Calculated properties

When K$_2$NaNbSe$_4$ in #121 is calculated with PBEsol, the elastic constant C13 is 6.91 GPa, the elastic constant C33 is 41.41 GPa, the elastic constant C44 is 0.42 GPa and the Poisson's ratio (Hill average) is 0.397.
We ran HSE06 on the neutral tin vacancy (V$_\text{Sn}$) in WSn$_3$S$_4$Se$_4$ in #160 (48-atom cell, from the pure elements) (remark: doubtful: it includes the strain energy of another functional's geometry) and found that its defect formation energy is 1.85 eV.
When a free-standing 2D crystal of InSb$_3$S$_6$ in #11 (2 layers) is calculated with rVV10 (remark: doubtful: the cells may differ in a second way, such as a distortion that only some of them made, so their differences needn't come from the stated change), the electron affinity is 4.68 eV.
We ran PBEsol on BaSrSi in #216 and found that its bulk modulus is 26 GPa.
When the (010) surface of Y2Se3 in C2/c (12.0 Å film) is calculated with WC, the ionization energy is 5.50 eV.
When Ge substituting for Ga (4-fold site) in CaCoGa4 in Cmcm (3.12% Ge) is calculated with PBEsol, the density of states within about 0.4 eV of the Fermi level is 0.496 states/eV per atom.
When a gallium dopant on a cadmium site (Ga$_\text{Cd}$) in cadmium cyanamide in #166 (12.5% Ga) is calculated with r²SCAN, the lattice constant a is 3.506 Å, the lattice constant c is 14.49 Å, the mean distance from the doped site to its 6 nearest neighbours is 2.152 Å and the change in volume per atom is -2.674 %.
When a FrVTe$_2$(001) slab in #15 (5.6 Å film) is calculated with HSE06, the electron affinity is 3.86 eV.